compound & system & functional & remark & harmonic wavenumber [cm-1] \\
\hline
amorphous SiO$_2$ with 4.1 OH/nm² & band of the bend of OH bonded to Si (mixed with the Si-O stretch of O bonded to Hf and Si; Si-O stretch of OH bonded to Si; the higher in wavenumber of 2 such; one mode per cell) at the reacting site after the step O-H* + (O)2Hf(C5H5)(NMe2)* → (O)3Hf(C5H5)* + HNMe2 (earlier: HfCp(NMe2)3 binds at O-H and loses NMe2 as HNMe2, then the grafted group loses NMe2 as HNMe2 to another O-H), slab model with a cell area of 1.5 nm² & PBEsol & such values missed their lab check in r2SCAN+rVV10; one small patch, and a learned potential made the glass; the product may have lower forms & 995 \\